DFT results

NbC (niobium(IV) carbide) [Fm-3m], vacancy-mediated gold diffusion, on C's site, paired with a vacancy of C by r²SCAN (remark: not checked against measurements) => binding energy of the solute–vacancy pair (positive values mean binding) 0.00 eV
RhSi (rhodium monosilicide) [Pnma], vacancy-mediated copper diffusion, on Rh's site, paired with a vacancy of Rh, axes b < a < c by optB86b-vdW on r²SCAN geometries (remark: not checked against measurements) => binding energy of the solute–vacancy pair (positive values mean binding) 0.39 eV
IrAl [Pm-3m], vacancy-mediated palladium diffusion, on Al's site, paired with a vacancy of Al by RPBE on r²SCAN geometries (remark: not checked against measurements; may not be converged with the cell's size) => binding energy of the solute–vacancy pair (positive values mean binding) -0.34 eV
Ti2AlC [P63/mmc], W migration by the vacancy mechanism, starting from W on Al's site and a vacancy of Al, whose lowest pair has W moved to Ti's site by optB86b-vdW on r²SCAN geometries (remark: not checked against measurements; the host rearranges differently round the pair and the lone vacancy) => binding energy of the solute–vacancy pair (positive values mean binding) 0.49 eV